formula; space group; system; theory; remark; isotropic ²⁷Al hyperfine coupling a [MHz]; axial ²⁷Al hyperfine coupling b (A∥ = a + 2b) [MHz]
wurtzite AlN; -; B_Al-S_N, charge 0, spin 1/2, about Cs symmetry, nucleus: Al with 4 N at 1.90 to 1.97 Å, 3.24 Å from the atom with the most spin; DD-PBE0 on HSE06 geometries; "this charge is never the stable one; the isotropic part lacks core polarization"; 94.0; 3.29
theta-Al2O3; C2/m; interstitial H next to interstitial H, charge -1, spin 1/2, about C1 symmetry, nucleus: Al with 4 O at 1.76 to 1.83 Å and 1 H at 2.00 Å, 2.0 Å from the atom with the most spin; PBEsol on HSE06 geometries; "this charge is never the stable one; the isotropic part lacks core polarization"; 25.8; 7.72